Calculated properties

| crystal | space group | method | density [g/cm³] | energy above competing phases [meV/atom] | cohesive energy [eV/atom] | states at Fermi level [per eV per atom] |
|---|---|---|---|---|---|---|
| Y2CoTi2N5 | C2/m | r2SCAN | 5.61 | 226 | 6.00 | 0.07 |